DFT results

Compound, Symmetry, System, Method, Remark, Result
Al₂AsPO₈, "P222, orthorhombic", "-2.4% biaxial strain parallel to (100), zero out-of-plane strain", PBE+D3(BJ), -, hole effective mass (harmonic mean over directions) 4.445 m0; elastic strain energy 6.939 meV per atom; mean in-plane stress σ∥ (positive = tensile) -2.907 GPa
HfGeSi₂O₈, "Imm2, orthorhombic", -2% biaxial strain parallel to (001), GLLB-SC, -, hole effective mass (harmonic mean over directions) 1.544 m0
SnHfO₄, "P-42₁m, tetragonal", +1.5% strain applied along the [110] axis, DFT (PBEsol), -, hole effective mass (harmonic mean over directions) 1.708 m0; elastic strain energy 2.827 meV per atom; applied uniaxial stress (σ > 0 for tension) 5.174 GPa
Cu4In3GaO8, P2/m, at 3 GPa, DFT (PBEsol), doubtful, hole effective mass (harmonic mean over directions) 2.712 m0
CsO, "Immm, orthorhombic", -, DFT-LDA, -, hole effective mass (harmonic mean over directions) 1.915 m0
TiSiO4, Cmmm, -1% biaxial strain in the (001) plane, r2SCAN meta-GGA, -, hole effective mass (harmonic mean over directions) 1.625 m0; elastic strain energy 2.772 meV per atom; mean in-plane stress σ∥ (positive = tensile) -4.980 GPa
HfZrCl₈, "P2, monoclinic", +2% biaxial strain parallel to (100), r2SCAN meta-GGA, doubtful, hole effective mass (harmonic mean over directions) 2.132 m0
wurtzite AlN, "P6₃mc, hexagonal", "uniaxially strained by +1.6% along [0001], zero transverse strain", DFT (PBE), -, hole effective mass (harmonic mean over directions) 0.738 m0; elastic strain energy 2.681 meV per atom; applied uniaxial stress (σ > 0 for tension) 5.619 GPa
Al4P3As, Amm2, +2.4% uniaxial strain along [010], rSCAN, -, hole effective mass (harmonic mean over directions) 0.359 m0; elastic strain energy 4.801 meV per atom; applied uniaxial stress (σ > 0 for tension) 3.022 GPa
NaNbO₂S, "P4/mmm, tetragonal", under an applied pressure of 5 GPa, BLYP, doubtful, hole effective mass (harmonic mean over directions) 0.397 m0
LiAg₃O₂, "Ibam, orthorhombic", -, DFT (PBE), -, hole effective mass (harmonic mean over directions) 0.514 m0
Sc₅InN₆, "Cmmm, orthorhombic", -, DFT (PBE), doubtful, hole effective mass (harmonic mean over directions) 0.338 m0
InGa₂AlO₆, "R3, rhombohedral", -4.5% biaxial strain parallel to (0001), DFT (PBEsol), -, hole effective mass (harmonic mean over directions) 1.691 m0; elastic strain energy 61.34 meV per atom; mean in-plane stress σ∥ (positive = tensile) -22.22 GPa
NaLaHf₂Se₆, "Amm2, orthorhombic", -, DFT (PBE), -, hole effective mass (harmonic mean over directions) 0.619 m0
Na2KS3, Amm2, +0.75% uniaxial strain along [100], vdW-DF-cx, -, hole effective mass (harmonic mean over directions) 1.406 m0
Sn₂GeSi₃N₈, "C2, monoclinic", "+1.6% biaxial strain parallel to (001), zero out-of-plane strain", DFT (PBE), doubtful, hole effective mass (harmonic mean over directions) 1.685 m0